1. Co$_{2}$Pt$_{6}$Ni (Fmmm): r²SCAN lattice constant a 3.843 Å, lattice constant b 11.34 Å, lattice constant c 11.54 Å, density 17.78 g/cm³, mean distance to the nearest neighbour 2.601 Å
2. NbMoSi2C4 (P3m1): r²SCAN density 5.078 g/cm³, mean distance to the nearest neighbour 1.946 Å, lattice constant a 3.161 Å, lattice constant c 11.08 Å, mean distance from the Nb site to its 4 nearest neighbours 2.069 Å
3. Ti$_{2}$RuNi$_{2}$Si$_{5}$ (P4mm): r²SCAN density of states within about 0.4 eV of the Fermi level 0.395 states/eV per atom, energy relative to the P4/mmm order -4.641 meV/atom
4. Hf2Zr2SSe7 (P3m1), +3% biaxial strain in the (0001) plane: r²SCAN+rVV10 energy relative to the unstrained cell 19.17 meV/atom, mean in-plane stress, positive in tension 3.958 GPa